lithium (Li) (Im-3m), biaxially strained by +1.6% in the (001) plane; PET-OMAD-S (machine-learned potential); ΔE vs. the undeformed cell: 0.099 meV per atom; ⟨σ∥⟩ (tension positive): 0.075 GPa